DFT (PBEsol) run on TiTaWCo (F-43m) finished: formation energy = -0.15 eV per atom
DFT (PBEsol) run on Ta2Al3 (Cmcm), under an applied pressure of 20 GPa finished: density of states within about 0.2 eV of the Fermi level = 0.535 states/eV per atom
DFT (PBEsol) run on Sc3CoIn2 (P4/mmm), under an applied pressure of 5 GPa finished: calculated band gap = 0.00 eV
GLLB-SC run on Ba4As2S (Fd-3m), at the lattice parameters of Ba4P2S finished: calculated smallest direct gap = 2.515 eV
HSE06+D3(BJ) run on Ti3S5Te (P31m) (remark: doubtful) finished: calculated smallest direct gap = 0.847 eV
rev-vdW-DF2 run on C4Cl3CoO4Ge (R3), under an applied pressure of 2 GPa (remark: doubtful) finished: hole mass (harmonic mean over directions) = 5.846 m_e
r2SCAN meta-GGA run on Ta9Ir (C2/m), at the lattice parameters of V9Ir finished: density of states within about 0.2 eV of the Fermi level = 0.603 states/eV per atom
r2SCAN meta-GGA run on Ag2ZnSiO4 (Pc), +1.5% biaxial strain in the (010) plane finished: longest distance from Ag to its first shell of neighbours = 2.530 Å
B3LYP run on CaSn2S3 (P-3m1) finished: onset of strong absorption (10 per μm) = 2.793 eV, reflectance at 589 nm = 30.20 %, refractive index at 589 nm = 3.439, extinction coefficient at 589 nm = 0.059, refractive index at 193 nm = 1.409, extinction coefficient at 193 nm = 2.782
r2SCAN+SOC run on HfFe2 (Fd-3m), moments aligned ↑↑↓↓ (remark: doubtful) finished: energy relative to the parallel start = 344.6 meV per Fe atom
PET-MAD-S 1.6 (machine-learned potential) run on Mg2Sn2P3As (C2) finished: volume = 25.8 Å³ per atom
PET-OMat-S (machine-learned potential) run on Ni2Cu4Al (R3m) finished: elastic constant C44 = 52.39 GPa, Poisson's ratio (Hill average) = 0.330, longitudinal speed of sound in a polycrystal = 5.279 km/s, transverse speed of sound in a polycrystal = 2.656 km/s, elastic Debye temperature = 388.7 K